First-principles data

Within r²SCAN, Zr2Rh3Cu [P-3m1, No. 164] is found to have a K0 of 188 GPa.
ScZnSb2 [Cm] was studied in r²SCAN, where its K0 equals 66 GPa.